low-density a-InGaZnO4 (ρ = 4.75 g/cm³), Ga atom (bonded to 4 O at 1.82 to 1.89 Å), melt-quench model no. 7, without defects / HSE06 on r2SCAN geometries (remark: such values missed their lab check; a learned potential made the glass; the sign means little, as η is near 1) / quadrupole coupling C_Q of ⁷¹Ga 13.4 MHz